Within DFT (r2SCAN), Li₂NpO₄ [#74] is found to have an electron density of states mass of 9.9 m_e, an effective density of conduction states at 300 K of 7.8e+20 per cm³, a distance to the next conduction band of its spin of 0.00 eV, a hole density of states mass of 30 m_e, an effective density of valence states at 300 K of 4.1e+21 per cm³ and a distance to the next valence band of its spin of 0.00 eV.